{"compound": "3C-SiC", "space_group": "F-43m", "system": "interstitial Li, charge +1", "method": "GGA-PBEsol", "radial distance R of the 4 nearest C atoms from Li [Å]": 1.89, "Li–C bond-stretching stiffness for each of the 4 C atoms closest to Li [eV/Å²]": 4.9, "radial distance R of the 6 nearest Si atoms from Li [Å]": 2.26, "Li–Si bond-stretching stiffness for each of the 6 Si atoms closest to Li [eV/Å²]": 4.8}